Computed values

formula; case; method; remark; O 1s core-level binding energy shift relative to the O average in the defect-free film, averaged over the 3 sites bonded to 2 In and 2 Zn [eV]; O 1s core-level binding energy shift relative to the O average in the defect-free film, averaged over the 3 sites bonded to 3 In and 1 Ga [eV]; O 1s core-level binding energy shift relative to the O average in the defect-free film, averaged over the 5 sites bonded to 3 In and 1 Zn [eV]; O 1s core-level binding energy shift relative to the O average in the defect-free film, averaged over the 5 sites bonded to 1 In and 2 Ga [eV]; mean O 1s core-level binding-energy shift over the 3 sites bonded to 1 In, 2 Ga and 1 Zn (relative to the O mean in the defect-free film) [eV]; mean O 1s core-level binding-energy shift over the 11 sites bonded to 1 In, 1 Ga and 1 Zn (relative to the O mean in the defect-free film) [eV]
non-crystalline InGaZnO₄; random atom, defect-free; LAK ΔSCF on r²SCAN geometries; "not checked against measurements; a learned potential made the glass"; -0.39; -0.01; -0.13; 0.33; 0.43; -0.21